Computed values

With r2SCAN ΔSCF on r2SCAN+rVV10 geometries, we obtain for a surface Ti atom (bonded to 7 Si, and to F of the adsorbate; 0.2 Å above the adsorbate-free surface's top heavy atom; one of 2 alike) beside reacted XeF2 (split into Xe (on Ti) and 2 × F (on Ti)) on clean (001) face of TiSi$_{2}$ in the C54 structure (surface coverage 0.64 nm⁻²) (remark: its lab check passed, but had no case like this; the thin slab distorts; the surface is metastable, as it has a lower form; its calibration, in a metal, may not carry over; other products may be lower) a core-level Ti 2p3/2 binding energy (from the Fermi level, calibrated to one measured line) of 454.49 eV.
Calculations on a Ti atom (bonded to 1 C at 2.10 Å, 1 O at 2.54 Å, 3 Al at 2.82 to 2.91 Å and 1 Hf at 3.27 Å; in the electrode's outer plane) in a stack of monoclinic HfO$_{2}$(001) slab confined between the (001) faces of two Ti$_{3}$AlC electrodes with LAK ΔSCF on r2SCAN geometries (remark: atoms' shifts narrowly missed their lab check; one small model of the interface; the stack's own moments are left out) yield a core-level Ti 2p3/2 binding energy (from the Fermi level, calibrated to one measured line) of 454.36 eV and a core-level Ti 2p binding-energy shift (relative to the mean line inside the electrode) of 0.24 eV.
Calculations on a surface Ti atom (bonded to 6 O; 1.4 Å below the adsorbate-free surface's top heavy atom) beside the adsorbed product of the step O-Ti(OiPr)3* + H2O → O-Ti(OH)(OiPr)2* + iPrOH (earlier: Ti(OiPr)4 binds at O-H and loses OiPr as iPrOH) on hydroxylated anatase TiO2(001), with 4.7 terminal OH per nm² (coverage 0.78 per nm²) with HSE06 ΔSCF on r2SCAN+rVV10 geometries (remark: its lab check passed, but had no case like this; the real surface's full reconstruction is left out; its calibration, in a metal, may not carry over; the product may have lower forms; less sure for a transition metal in a compound) yield a core-level Ti 2p3/2 binding energy (from the vacuum level of the adsorbate-free surface, calibrated to one measured line) of 463.43 eV.
With RPBE ΔSCF on r2SCAN+rVV10 geometries, we obtain for a surface Ti atom (bonded to 5 N, and to N of the adsorbate; 0.1 Å below the adsorbate-free surface's top heavy atom) beside intact adsorbed trisilylamine on bare TiN (100) substrate (surface coverage 0.86 nm⁻²) (remark: its lab check passed, but had no case like this; its calibration, in a metal, may not carry over; at best metastable, as a reacted form is lower) a core-level Ti 2p3/2 binding energy (from the Fermi level, calibrated to one measured line) of 454.66 eV.
Calculations on a Ti atom (bonded to 1 O at 1.95 Å and 5 N at 2.01 to 2.33 Å; 2.4 Å from the defect's centre; in the electrode's outer plane) at an O vacancy (2.1 Å into the monoclinic HfO2(010) from the electrode's outer plane) in a stack of m-HfO$_{2}$(010) with TiN(001) top and bottom electrodes and 7.5 additional O atoms per nm² with r2SCAN ΔSCF (remark: atoms' shifts narrowly missed their lab check; one small model of the interface; includes a wider rearrangement of the stack) yield a core-level Ti 2p3/2 binding energy (from the Fermi level, calibrated to one measured line) of 456.09 eV and a core-level Ti 2p binding-energy shift (relative to the mean line inside the electrode without the defect) of 0.94 eV.
With PBEsol ΔSCF on r2SCAN geometries, we obtain for a Ti atom (bonded to 3 N at 2.05 to 2.10 Å, 2 O at 2.27 to 2.32 Å and 1 Zr at 3.53 Å; in the electrode's outer plane that the polarization points towards) in a stack of TiN(111)/orthorhombic Hf$_{0.5}$Zr$_{0.5}$O$_{2}$/TiN(111) stack (remark: atoms' shifts narrowly missed their lab check; one small model of the interface; the stack's own moments are left out) a core-level Ti 2p3/2 binding energy (from the Fermi level, calibrated to one measured line) of 455.10 eV, a core-level Ti 2p binding-energy shift (relative to the mean line inside the electrode) of -0.46 eV, an initial-state part of the Ti 2p shift (relative to the mean line inside the electrode) of -0.43 eV and a final-state (screening) part of the Ti 2p shift (relative to the mean line inside the electrode) of -0.03 eV.
With r2SCAN ΔSCF, we obtain for a Ti atom (bonded to 2 O at 1.88 to 1.90 Å and 5 N at 2.17 to 2.58 Å; 0.4 Å outside the electrode's outer plane) in a stack of amorphous ZrO2 between TiN(001) electrodes with 5.2 more O per nm² (remark: atoms' shifts narrowly missed their lab check; one small model of the interface) a core-level Ti 2p3/2 binding energy (from the Fermi level, calibrated to one measured line) of 456.32 eV and a core-level Ti 2p binding-energy shift (relative to the mean line inside the electrode) of 1.24 eV.